Computed values

WCo3B2 (R-3m) / r2SCAN / crystallographic density D_x 11.33 g cm⁻³ / ΔE vs. competing phases 107 meV per atom / E_coh 5.93 eV atom⁻¹ / Fermi-level density of states 0.44 per eV per atom
NiMnO3 (C2/m) / r2SCAN / crystallographic density D_x 5.68 g cm⁻³ / ΔE vs. competing phases 120 meV per atom / E_coh 4.91 eV atom⁻¹ / Fermi-level density of states 0.02 per eV per atom